crystal & case & method & remark & quadrupole coupling C_Q of ¹⁷O [MHz] & field-gradient asymmetry η \\
\hline
amorphous InGaZnO4 & O atom (bonded to 2 In and 1 Ga; 2.77 Å from the defect) at an O vacancy holding one H (charge +1; as H on metal; the missing O was bonded to 3 In; nearest metals In at 2.0 Å, In at 2.1 Å, In at 2.3 Å, Zn at 3.1 Å and In at 3.1 Å) & r2SCAN meta-GGA & such values missed their lab check; a learned potential made the glass & 4.95 & 0.12 \\